formula & space group & system & theory & volume [Å³/atom] \\
\hline
GeHf2N4 & P21/m & - & PBEsol & 14.5 \\
Ga3AlP2As2 & Cm & +0.75% uniaxial strain along [001] & PET-OMat-S+D3(BJ) (machine-learned potential) & 21.6 \\